Calculated properties

amorphous multicomponent oxide with In, Ga and Zn cations in a mole ratio of 1:3:6, Zn atom (bonded to 4 O; 3.09 Å from the defect) at interstitial H (charge -1; as H on metal; nearest metals Zn at 1.7 Å, Zn at 1.9 Å, Zn at 2.0 Å, Zn at 3.1 Å and Zn at 3.4 Å)
functional: LAK on r2SCAN geometries
remark: such values missed their lab check; a learned potential made the glass; usually not the lowest form at this charge; includes a lasting rearrangement of the glass
quadrupole coupling C_Q of ⁶⁷Zn: -22.4 MHz

Pt2Al3 (P-3m1), interstitial O next to a vacancy of Al, vacancy on the 2d Al site
functional: RPBE
remark: not checked against measurements; a lower pair with a displaced host atom isn't counted; only metastable, as the same atoms are lower as a pair
formation energy relative to that of O's most stable site (extreme Pt-rich limit, where a native defect costs no energy): 0.69 eV
formation energy relative to that of O's most stable site (extreme Al-rich limit, where a native defect costs no energy): 4.06 eV
formation energy relative to that of O's most stable site (chemical potentials midway between their two extremes): 2.10 eV

N2H4 adsorbed on Rh(111) precovered with 2.5 Me-amd per nm², 1.57 nm² cell, Me-amd: N,N'-dimethylacetamidinate
functional: r2SCAN+rVV10//rev-vdW-DF2
remark: the same calculation in rev-vdW-DF2 missed its lab check on clean surfaces; the slab's lower magnetic state isn't used; the clean surface's cell may differ in width
change in adsorption energy from the clean surface (positive if weaker): 0.28 eV

monoclinic HfO2, Li–Sn defect pair (Li_i–Sn_Hf), charge +1, atom: O with 1 Li at 2.02 Å, 1 Sn at 2.15 Å and 3 Hf at 2.25 to 2.37 Å, 2.0 Å from the defect
functional: r²SCAN
Bader charge of O (ground state): -1.37 e
change in the Bader charge of O (from the perfect crystal): -0.02 e

magnesium-doped Hf0.5Zr0.5O2, antipolar orthorhombic phase (Pbca), 6.25% of cation sites doped, 3.12% of oxygen sites vacant as compensation, Hf15Zr15Mg2O62 SQS supercell, one configuration, matched to the polar phase's (111) plane at +2% biaxial strain, own lowest-energy orientation
functional: HSE06 on r2SCAN+rVV10 geometries
remark: not checked against measurements
energy relative to the polar Pca21 film: -1.8 meV per formula unit

Si(100)-(2×1), with one H on each dimer atom, band of the bend of CH bonded to two C (the 7th highest in wavenumber of 9 such; one mode per cell) at the reacting site after the step Si-H* + SiPh(OMe)3 → Si-SiPh(OMe)2* + MeOH, 1.2 nm² cell
functional: PBEsol
remark: not checked against measurements; the product may have lower forms; rough, from few k-points
infrared intensity (per cell, summed over both in-plane directions): 0.6 km/mol

orthorhombic Hf0.5Zr0.5O2 slab between the (111) surfaces of two TiN electrodes, with a further 5.6 O atoms per square nanometre, Zr atom (bonded to 6 O at 2.08 to 2.40 Å and 1 N at 2.10 Å; bonded to the added N; 2.7 Å into the orthorhombic Hf0.5Zr0.5O2 from the electrode's outer plane that the polarization points away from) at N on O's site (1.3 Å outside the electrode's outer plane that the polarization points away from) in a stack
functional: PBEsol ΔSCF on r2SCAN geometries
remark: atoms' shifts narrowly missed their lab check; one small model of the interface; the oxide has a head-to-head domain wall; a final state screened by an electron from the metal, up to 1 eV under the poorly screened one; the oxide's binding energies are probably too high
difference of the Zr 3d binding energy from that of gaseous ZrF4 (the solid's counted from the Fermi level, and the gas's from the vacuum level): -9.19 eV

bare TiN(100), Ge atom (bonded to 4 Cl) of intact adsorbed GeCl4, coverage 0.86 per nm²
functional: r2SCAN+rVV10
remark: partly dissociated, with a bond stretched by over 18%
bond length Ge-Cl: 2.50 Å
height above the adsorbate-free surface's top heavy atom: 3.4 Å

the second transition state in the aqueous cleavage of the Ti-O bond of Ti(OH)F2-OTi(OH)3 (a cluster model of TiO2) by F⁻, 3 further explicit waters, etchant at 1 mol/L, a path on which the metal first binds the new group; at this point: H transfer
functional: ωB97M-V/SMD//B3LYP-D4
Ti-O Wiberg bond order (bond to the leaving group): 0.39
intrinsic atomic orbital charge on the central Ti: 1.50 e
intrinsic atomic orbital charge on the leaving O: -0.79 e

H/Ge(001)-(2×1), H-covered everywhere but the reaction site, reaction AsH2C(CH3)3(g) → AsHC(CH3)3* + H* (dissociative adsorption; AsHC(CH3)3 goes to the Ge atom and H to the Sn atom) at the two atoms of one dimer (bare Ge and bare Sn), 2.56 nm² slab cell
functional: HSE06-D3(BJ)//r2SCAN+rVV10 with a ωB97M-V cluster correction
remark: not checked against measurements
adsorption energy before reaction (negative if bound): -1.40 eV
reaction energy (from the separated reactants to the product): -1.79 eV

V_Si defect in the near-interface region of SiO2-on-Si0.5Ge0.5(001) with Si0.5Ge0.5 pseudomorphically strained to Si, 0.9 Å into the Si0.5Ge0.5 from interface 1, at a site bonded to 1 Ge + 2 O + 1 Si, Fermi level at the VBM of Si0.5Ge0.5, against Si
functional: r²SCAN
remark: one site in one model; the defect moves or rebonds away from this site; not converged with the cell's size; not checked against measurements
formation energy (charge 0): 0.68 eV

bare GaAs film surface, (110) orientation, reaction H2S → SH* + H* (dissociative adsorption), 1.35 nm² slab cell
functional: transition-state theory on RPBE//r2SCAN+rVV10
remark: r2SCAN+rVV10 missed its lab check on barriers
log10 of the rate constant of crossing the barrier in s⁻¹ (from the adsorbed state, 300 °C): 5.2
log10 of the rate constant of crossing the barrier in s⁻¹ (from the adsorbed state, 400 °C): 6.3

amorphous Ga-Zn-O with Ga:Zn = 1:2, Ga atom (bonded to 4 O; 3.99 Å from the defect) at interstitial H (charge +1; as a hydroxyl; nearest metals Zn at 2.2 Å, Ga at 2.5 Å, Zn at 2.5 Å, Zn at 2.9 Å and Ga at 3.0 Å)
functional: r²SCAN
remark: such values missed their lab check; a learned potential made the glass
quadrupole coupling C_Q of ⁷¹Ga: -12.9 MHz
field-gradient asymmetry η: 0.78

dissociation of adsorbed Nb(CH3)3Cl2 into adsorbed Nb(CH2)(CH3)2Cl2 and H on the Cl-covered, Si-terminated NbSi2(10-12) surface (7.8 Cl nm⁻²), simulation cell of 1.53 nm² in the surface plane
functional: RPBE//rev-vdW-DF2
remark: the layer has a lower arrangement that the search missed; the surface itself rearranges; the layer rearranges into a higher form than its reference, and a lower one may exist
energy of the transition state relative to the gas-phase reactant: 4.53 eV

Ti (P6_3/mmc, No. 194), La substituting for Ti at the I2 intrinsic stacking fault on (0001)
functional: PBEsol on r2SCAN geometries
remark: not checked against measurements
segregation energy (on the site nearest the fault plane, negative if bound): -0.567 eV

non-polar orthorhombic (Pbcn) ZrO2 with Se on 6.25% of the anion sites, Zr32O60Se4 cell at its equilibrium lattice parameters
functional: HSE06 on r2SCAN+rVV10 geometries
remark: not checked against measurements
energy relative to the polar Pca21 phase: -2.4 meV per formula unit

4H-SiC (P63mc), Sc on Si's site next to a vacancy of C, in its lowest form at each charge
functional: HSE06
remark: not checked against measurements
transition level above the valence band top at a hydrostatic volume change of -1.5% (+1/0): 1.521 eV
transition level above the valence band top at a hydrostatic volume change of +1.5% (+1/0): 1.528 eV
transition level above the valence band top at -2% biaxial strain in the (001) plane (+1/0): 1.262 eV
transition level above the valence band top at +2% biaxial strain in the (001) plane (+1/0): 1.604 eV
transition level above the valence band top at -1% strain under uniaxial stress along [100] in the most favourable orientation (+1/0): 1.388 eV
transition level above the valence band top at +1% strain under uniaxial stress along [100] in the most favourable orientation (+1/0): 1.507 eV

single Nb atom adsorbed on clean orthorhombic NiSi(010) (Pnma axes, b shortest)
functional: r2SCAN+rVV10
remark: this method missed its lab check on barriers; the adatom is only metastable, as it can enter the surface; probably depends on the cell's size; the thin slab distorts; the surface is metastable, as it has a lower form
hopping diffusion barrier in the second easiest direction: 2.543 eV

the reaction cyclo[C(CH2)CCHCHCH]* → cyclo[C(CH2)CCCHCH]* + H* on Al-terminated D023-ZrAl3(110)
functional: r2SCAN+rVV10//rev-vdW-DF2
remark: not checked against measurements
reaction energy (each species adsorbed separately): -0.24 eV

bare C54-TiSi2(001), surface Ti atom (bonded to 7 Si, and to O of the adsorbate; 0.1 Å above the adsorbate-free surface's top heavy atom) beside intact adsorbed SiMe3(OMe), coverage 0.64 per nm²
functional: r2SCAN ΔSCF on r2SCAN+rVV10 geometries
remark: its lab check passed, but had no case like this; the thin slab distorts; the surface is metastable, as it has a lower form; its calibration, in a metal, may not carry over; at best metastable, as a reacted form is lower; a bond of the surface opens
core-level Ti 2p3/2 binding energy (from the Fermi level, calibrated to one measured line): 454.10 eV

wurtzite GaN (P63mc), Mn on Ga's site next to P on N's site, charge 0, spin 2, about C3v symmetry
functional: r2SCAN on HSE06 geometries
net spin on all the Ga atoms: 0.12 electrons
net spin on all the Mn atoms: 3.75 electrons
net spin on all the N atoms: 0.26 electrons
net spin on all the P atoms: -0.14 electrons

substitutional magnesium (Mg_Hf) near the interface in an amorphous HfO2-on-SiO2 stack, both layers amorphous, interface 2, depth 0.2 Å into a-SiO2, 7 oxygen neighbors
functional: r²SCAN
remark: one site in one model; shallow levels aren't counted; includes a wider rearrangement of the stack
stable charge with the Fermi level at the VBM of amorphous HfO2: 0.00 e
stable charge with the Fermi level at the CBM of amorphous HfO2: -2 e

α-cristobalite SiO2(101) slab terminated by 4.9 single Si–OH groups per nm² of surface, etch step (*CH2)SiF3 + H2O(g) → *CH3 + SiF3(OH)(g) (H2O breaking the last Si-C back bond), periodic slab with a lateral area of 1.63 nm²
functional: HSE06-D3(BJ)//r2SCAN+rVV10
remark: not checked against measurements
adsorption energy before reaction (negative if bound): -0.57 eV
reaction energy (from the separated reactants to the separated products): -0.57 eV
reaction energy (from the separated reactants to the separated products, at the best site found): -0.63 eV
reaction energy (from the separated reactants to the adsorbed products, before desorption): -1.26 eV
desorption energy of the gaseous product: 0.69 eV

T-phase (P42/nmc) Hf0.5Zr0.5O2 (001) film with 6 layers of metal ions and vacuum on both sides, indexed with a = 3.6 Å, b = 3.6 Å, c = 5.2 Å, Hf and Zr on alternating planes, each surface with 1 × (2 Cl in place of one O) per 26 Å²
functional: r2SCAN+rVV10
remark: not checked against measurements; it may have no barrier to the lower form; only metastable
change from the bulk in the spacing between cation layers 1 and 2 (counted from the surface, mean of both faces): -3.6 %
change from the bulk in the spacing between cation layers 2 and 3 (counted from the surface, mean of both faces): 0.6 %
change from the bulk in the spacing between cation layers 3 and 4 (counted from the surface, mean of both faces): -0.8 %